Crystal; Symmetry; Case; Functional; Remark; Result; lab value
zinc mercury telluride (Zn2HgTe3); P1, No. 1; -; Stillinger-Weber (force field); without LO-TO splitting; highest phonon wavenumber at q = 0 (without LO–TO splitting) 239 1/cm; -
Au2Pt7; P-31m; -; DFT-LDA; -; heat of formation 0.05 eV per atom; -
Ta2SiSeTe; P3m1; +2% uniaxial strain along [1-100]; rSCAN; -; density of electronic states g(E) within roughly 0.2 eV on either side of the Fermi level 0.267 states/eV per atom; -
intermetallic Hf2Co; I4/mcm, No. 140; -; HSE06 hybrid DFT; -; calculated band gap E_g 0.00 eV; Hf2Co (E9_3, Fd-3m): band gap = 0 eV (a metal, no gap)
C5H4N2O3S2; P-1, No. 2; under 2 GPa; HSE06+D3; -; calculated minimum direct band gap 3.262 eV; -
Ba2BiTaO6; R-3; at 6 GPa; r2SCAN meta-GGA; -; "cell length a 6.031 Å; c 14.46 Å; volumetric mass density 8.318 g/cc; ⟨d_NN⟩ 2.153 Å"; -
intermetallic NbRu5Al4; P4/mmm, No. 123; -; PET-OMAD-S (machine-learned potential); -; heat of formation -0.61 eV per atom; -
In3GaTe4; -; sheet, +1.5% uniaxial strain along a shortest lattice vector; rSCAN; -; ionization potential 5.66 eV; -
Lu2OS2; P21/c, No. 14; -; r2SCAN meta-GGA; -; m_h* (harmonic average over directions) 0.749 mₑ; -
intermetallic CoPd4Ni2Au; P4mm, No. 99; -; DFT (PBEsol); -; "volumetric mass density 12.35 g/cc; ⟨d_NN⟩ 2.594 Å; cell length a 2.708 Å; c 14.65 Å; mean distance d_avg of the 12 nearest atoms from the Au site 2.807 Å"; -
ruthenium boride (Ru2B3); P63/mmc, No. 194; ε_biax = -1% in the (11-20) plane; r2SCAN meta-GGA; -; "density of electronic states g(E) within roughly 0.2 eV on either side of the Fermi level 0.185 states/eV per atom; strain energy 4.265 meV atom⁻¹; average in-plane stress (σ_xx + σ_yy)/2 (tensile > 0) -7.136 GPa"; -
intermetallic MnPt4Fe5; P4/m, No. 83; -; v2-sregTM; -; magnetization M 1.91 μB per atom; -
intermetallic KBaBi; F-43m, No. 216; -; HSE06 hybrid DFT; -; volume per atom 48.9 Å^3/atom; -
intermetallic Ba3Al3CdAu4; Cm, No. 8; -; DFT (PBEsol); -; density of electronic states g(E) within roughly 0.4 eV on either side of the Fermi level 0.448 states/eV per atom; -
TiZnMg2; P4/mmm; -; HSE06 hybrid DFT; -; "density of electronic states g(E) within roughly 0.2 eV on either side of the Fermi level 0.508 states/eV per atom; mean Fermi velocity ⟨v_F⟩ 4.886 10⁵ m/s"; -
barium calcium titanium oxide (BaCaTi2O6); Amm2, No. 38; -; vdW-DF-C09; -; CBM effective mass 0.66 mₑ; -